Simulation summary

Calculations on the (0 1 0) surface plane of GaCu2Y3 (Cmcm) with r²SCAN+rVV10 yield a workfunction of 3.17 eV. Calculations on the (1 1 3) surface plane of PtPd5Si (P4/mmm) with r2SCAN yield a workfunction of 5.01 eV. As measured, HfSi2 (Cmcm) has a work function of 4.51 eV (298 K). Calculations on the (1 3 1) surface plane of C49 HfSi2 (Cmcm) with r²SCAN+rVV10 yield a workfunction of 4.45 eV. Calculations on the (111) surface of Mg2IrGa3 (Cmcm) with r2SCAN yield a workfunction of 3.83 eV. Calculations on the (0 0 1) surface plane of Sc4O5 (I4/m) with r2SCAN yield a workfunction of 1.73 eV. Calculations on the (130) surface of YGe3 (Cmcm) with r2SCAN yield a workfunction of 4.01 eV. With r2SCAN, we obtain for the (2 1 1) surface plane of B2 PtSc (Pm-3m) a workfunction of 3.41 eV. With r2SCAN, we obtain for the (21-31) surface plane of Al3Ti2Zr3 (P6_3/mcm) a workfunction of 3.98 eV. Calculations on the (1 2 0) surface plane of GaLaTe2 (Pmc2_1) with r²SCAN+rVV10 yield a workfunction of 4.66 eV. Calculations on the (1 0 0) surface plane of Sn4Sc5 (Pnma) with r2SCAN yield a workfunction of 3.70 eV. With r²SCAN+rVV10, we obtain for the (2 0 1) surface plane of Pb2IrLa5 (Pbam) a workfunction of 3.15 eV. Calculations on the (1 1 0) surface plane of Sc2LaO4 (Cmcm) with r²SCAN+rVV10 yield a workfunction of 3.22 eV. With r2SCAN, we obtain for the (1 0 0) surface plane of ZnBePtRh (F-43m) a workfunction of 4.59 eV. Calculations on the (0 1 0) surface plane of SnCu2La2 (Cmmm) with r2SCAN yield a workfunction of 4.25 eV. With PBEsol, we obtain for the (1 5 1) surface plane of ScGe2 (Cmcm) a workfunction of 3.66 eV. With r2SCAN, we obtain for the (2 1 0) surface plane of Zr3Ge (P4_2/n) a workfunction of 3.66 eV.